DFT (LDA) gives the (0001) surface of Pt6Zn8Al (R-3) (10.3 Å film) a calculated band gap of 0.0 eV.